At the HSE03 level, AgLu2Zr2 in I4/mmm (in the Sc2Zr2Ag lattice) shows a theoretical band gap E_g of 0.0 eV. At the LDA level, AZTS in I-42m (remark: doubtful: the gap is so narrow that the bands may be crossed or inverted) shows a theoretical band gap E_g of 0.1 eV. According to HSE06, C4HfTaV2 in Pmm2 has a theoretical band gap E_g of 0.0 eV. At the r2SCAN level, AuCdCs2I in P4/nmm (under 2 GPa) shows a theoretical band gap E_g of 0.0 eV.